Computed values

Task: estimate the r2SCAN+rVV10 result for InSe [P63mc].
Answer: volume 29.5 Å3/atom

Task: estimate the r²SCAN result for Nb2Mn3Ni [P63/mmc].
Answer: largest atomic magnetic moment 2.99 Bohr magnetons, μ_0M_s 0.00 T, absolute spin polarisation at the Fermi level 0.00 % and magnetic energy difference ΔE = E_other − EFM (lowest-energy other order) -49 meV per magnetic atom

Task: estimate the r²SCAN result for CsKTiO3 [C2/c].
Answer: clamped-ion dielectric permittivity ε(∞) 3.30, lowest Γ-point optical vibrational wavenumber -28 1/cm and highest Γ-point phonon frequency including LO–TO splitting 824 1/cm

Q: What does r2SCAN+U, with HSE06's ε∞ give for iron indium titanium oxide (FeIn3Ti2O10) [P21, #4]?
A: The highest Γ-point phonon frequency including LO–TO splitting is 858 1/cm.

Q: What does r²SCAN give for Nb5CuSn3 [P63/mcm]?
A: The K0 is 165 GPa.

Q: What does r²SCAN give for Ho2Ti2O7 [Fd-3m]?
A: The volume is 11.6 Å3/atom.

Task: estimate the r²SCAN result for monoclinic Cu2SiS3 (temperature: 300).
Answer: c-axis lattice thermal conductivity at 300 K from the Boltzmann transport equation with r2SCAN 4.58 W/(m K)
When it is measured, the thermal conductivity is 1.2 W/(m K) (low-temperature allotrope, polycrystal, 298 K).

Task: estimate the r2SCANh result for rubidium gallium oxide (Rb3GaO3) [C2/m, #12].
Answer: ε(0) 8.8

Task: estimate the r²SCAN result for a (010) slab of hafnium selenide (Hf2Se3) [Cc, #9].
Answer: γ_surf 0.66 J/m2

Task: estimate the r²SCAN result for iron germanide (Fe7Ge) [I4/mmm, #139].
Answer: total magnetic moment per atom 2.32 μB/atom

Q: What does r2SCAN+rVV10 give for Ca4Te3S [R3m, #160]?
A: The total magnetic moment per atom is 0.00 μB/atom.

Task: estimate the r2SCAN+rVV10 result for strontium yttrium silver sulfide (SrYAgS3) [C2/m, #12].
Answer: volume 23.0 Å3/atom